Crystal  System  Theory  Remark  Result
a-SiO2 with 4.1 OH/nm²  etch step (*O)2SiF2 + HF(g) + H2O(g) → (*O)SiF3 + *OH + H2O(g) (HF breaking the Si-O back bond, with H2O as the proton's relay), initial Si site coordination: 2 F at 1.58/1.58 Å + 2 O at 1.59/1.61 Å, A_cell = 1.45 nm²  rev-vdW-DF2//r2SCAN+rVV10  not checked against measurements; a better way to the gas may need less; one patch of a glass that a learned potential made; one site of one small amorphous model; the reference surface relaxed to a lower form; the surface is metastable, as it has a lower form  desorption energy of the gaseous reaction product 0.69 eV
amorphous HfO2 with 6.7 F per nm²  etch step *HfF5 + *O + HF(g) + HF(g) → *HfF5-F + *O-H + HF(g) (HF splitting its H-F bond over HfF5 and O, with a second HF as the proton's relay), at a site where one Hf atom starts bonded to F at 1.89, F at 2.06, F at 2.09, F at 2.15, F at 2.16, O at 1.96 Å, 1.19 nm² cell  r2SCAN+rVV10  not checked against measurements; a better way to the gas may need less; one patch of a glass that a learned potential made; one site of one small amorphous model; the surface is metastable, as it has a lower form  desorption energy of the gaseous reaction product 0.94 eV
otherwise clean Si(001)-2×1 with rebonded SB steps  reaction Cl* + H* → HCl(g) (recombinative desorption) at the two atoms of the upper terrace's last dimer (Si-Cl and Si-H), 4.73 nm² cell  RPBE//r2SCAN+rVV10  not checked against measurements; a structure isn't fully relaxed; its electronic state is in doubt; other bonds change too; the steps were kept buckled, though a level form with spins is lower in some methods  energy cost of desorbing the gaseous product from the surface -0.06 eV
β-Si3N4(0001) with 6.0 F and 6.0 NH per nm²  etch step (*N)SiF3 + *Si-F → *N-*Si + SiF4(g), where the two that stay were already bonded before the step (SiF4 leaving, with a neighbour's F; once the site has reacted with 2 HF), 1.50 nm² cell  HSE06-D3(BJ)//r2SCAN+rVV10  r2SCAN+rVV10 missed its lab check on desorption; the product is barely a minimum  desorption energy of the gaseous reaction product 0.39 eV